Calculated properties

bare C54-phase TiSi2(001), N atom (in C2H6N; bonded to 2 C, and to Ti of the surface) of reacted ZrCp(NMe2)3 (split into C9H17N2Zr (on Si and Ti) and C2H6N (on Ti)), adsorbate coverage of 0.64 per nm² by r2SCAN+rVV10 (remark: the thin slab distorts; the surface is metastable, as it has a lower form; other products may be lower) → d(N–C) 1.46 angstrom, adsorbate–substrate bond distance d(N–Ti) 2.01 angstrom, Δz above the uppermost heavy atom of the adsorbate-free surface 2.2 angstrom
bare bixbyite In2O3(111), N atom (bonded to 2 C and Hf; one of 2 alike) of intact adsorbed Hf(NEtMe)4, coverage 0.56 per nm² by r2SCAN+rVV10 → d(N–C) 1.46 angstrom, d(N–Hf) 2.10 angstrom, Δz above the uppermost heavy atom of the adsorbate-free surface 3.7 angstrom